Computed values

Within RPBE//rev-vdW-DF2, CH3CH2NHCH3 adsorbed on the Co/Si termination of CoSi2(110) (remark: the same calculation in rev-vdW-DF2 missed its lab check) is found to have an adsorption energy (negative if bound) of -0.43 eV and a formation energy (against CH4(g), NH3(g) and H2(g)) of 2.47 eV.
Within r2SCAN-D4/SMD//B3LYP-D4, the aqueous cleavage of the Ge-Si bond of Ge(SiH3)(OH)2-SiH3 (a cluster model of SiGe) by HF (2 further explicit waters, etchant at 1 mol/L, an alternative to the lowest path found, direct path with no adduct) (remark: this method missed its lab check; ωB97M-V's barriers for Ge and SiGe are far above those from measured etch rates) is found to have a Gibbs energy barrier at 25 °C (largest rise from the reactants or any minimum reached first) of 150.3 kJ/mol.